F on C's site next to P on Si's site in 4H-SiC in P63mc (4H polytype, charge +1, spin 1/2, on the hexagonal site of Si and the quasi-cubic site of C, about C1 symmetry, nucleus: C with 1 P at 1.87 Å and 3 Si at 1.88 to 1.91 Å, 4.88 Å from the atom with the most spin) was studied in r2SCAN on HSE06 geometries (remark: in a test radical the isotropic part was over 25% off the all-electron value), where its isotropic ¹³C hyperfine coupling a equals 35.7 MHz and its axial ¹³C hyperfine coupling b (A∥ = a + 2b) equals 2.55 MHz.